1. the reaction Co(acac)* + O* → Co(CH3C(O)CHC(CH2)O)* + OH* on Co(0001), acac: acetylacetonate: RPBE//rev-vdW-DF2 (remark: the barrier may be too low, as DFT didn't follow the whole path) transition-state energy relative to the separately adsorbed reactants 0.95 eV
2. methylated amorphous SiO2 (a model of SiOCH), with 2.8 Si-CH3 and 1.4 OH per nm², reaction O-H* + WF6 → O-WF5* + HF, 1.45 nm² cell: r²SCAN+rVV10 (remark: one patch of a glass that a learned potential made; the slab may have a lower form) transition-state Bader charge of the reacting O atom -1.41 e, transition-state Bader charge of the reacting H atom 0.71 e, transition-state Bader charge of the reacting W atom 3.44 e, transition-state Bader charge of the reacting F atom -0.70 e
3. amorphous HfO2 with 6.7 OH per nm², then modified (OH replaced by F: 0.8 per nm²), recoil ejection of HfF from the surface, whole HfF group kicked along the outward surface normal, 6 Hf–O bonds to the surface, group's Hf atom 1.67 Å below the topmost atom, 1.19 nm² cell, 0 K: r²SCAN molecular dynamics (remark: not checked against measurements; may be off, as the trajectory didn't conserve energy well; the fragment may still share charge with the slab where its flight was stopped; a learned potential made the glass) est. post-escape outward K.E. of HfF(OH)4 (recoil energy 15.4 eV) 0.23 eV
4. gaseous In(SiH3)2⁻, singlet, anion of: bis(silyl)indium: ωB97X-D3(BJ) charge on the In atom from Hirshfeld population analysis (HPA) -0.17 e, Hirshfeld charge on each silyl ligand -0.41 e